Computed values

DD-PBE0 on HSE06 geometries gives Cr on Al's site in alpha-Al2O3 [R-3c] (charge +1, spin 1, about C1 symmetry, nucleus: Al with 6 O at 1.83 to 2.01 Å, 2.83 Å from the atom with the most spin, mean of 2 alike) (remark: the sign means little, as η is near 1) a ²⁷Al C_Q of -2.27 MHz.
DD-PBE0 on HSE06 geometries predicts that Ge on Al's site next to Zr on Al's site in wurtzite AlN [P63mc] (charge +1, spin 1/2, about Cs symmetry, nucleus: Al with 4 N at 1.87 to 1.93 Å, 3.0 Å from the atom with the most spin) (remark: this charge is never the stable one) has a ²⁷Al C_Q of -3.54 MHz and a spin-up minus spin-down electron count in the atom's Voronoi cell of 0.010 electrons.